With PBEsol, we obtain for Ag2Ta2C (R-3m, rhombohedral) an average volume per atom of 15.1 Å³ per atom.